Computed values

* amorphous HfO2 with a surface OH density of 6.7 nm⁻², surface O atom (bonded to 2 H and Hf; donating an H bond to O; 0.1 Å below the adsorbate-free surface's top heavy atom) beside reacted SiMeCl3 (split into CH3Cl2Si (on O) and Cl (on Hf)), surface coverage 0.84 nm⁻²: r²SCAN+rVV10 (remark: one small patch, and a learned potential made the glass; other products may be lower) minimum O–H bond length 0.96 angstrom, distance from O to its farthest bonded H neighbor 1.00 angstrom, length of the O–Hf bond 2.27 angstrom, H···O hydrogen-bond length (as donor) 1.66 angstrom